formula  symmetry  theory  mixing enthalpy with respect to I4/mmm Co₂ZrSi₂ and I4/mmm Pd₂ZrSi₂ [meV/atom]
CoPdZrSi₂  F222, #22  RPA@r2SCAN  51.55